Computed values

[PBE+D3(BJ)] O₂SnZn [P4mm]: mean atomic volume = 16.8 A^3/atom
[PBEsol] C₂Ge₂Si₃Zr [Cmm2], under an applied pressure of 5 GPa: mean atomic volume = 15.4 A^3/atom